DFT-r2SCAN run on ScCu2YS4 in #6 finished: theoretical energy gap = 1.14 eV
BEEF-vdW, on RPBE's structures run on Nb11BiTe16 (001) in #6, slab: large finished: ΔE_ads of H* (DFT, BEEF-vdW) = -0.07 eV, ΔE_ads of N* (DFT, BEEF-vdW) = 0.18 eV, ΔE_H* − ΔE_N* from BEEF-vdW = -0.25 eV